We ran HSE06 on r²SCAN geometries on SiC (polytype 3C, space group F-43m, dopant In, C-site dopant occupancy 3.7%, concentration 1.8×10²¹ cm⁻³) (non-SOC calculation, ordered array of neutral impurities, host at its undoped r2SCAN lattice constants) (remark: not checked against measurements) and found that its computed mean energy of the second-lowest minority-spin In p level in the gap (above the valence band edge) is 2.41 eV, its computed bottom of the second-lowest minority-spin In p level in the gap (above the valence band edge) is 2.41 eV, its computed top of the second-lowest minority-spin In p level in the gap (above the valence band edge) is 2.41 eV, its filling of the second-lowest minority-spin In p level in the gap is 64 % and its share on In of the second-lowest minority-spin In p level in the gap is 29 %.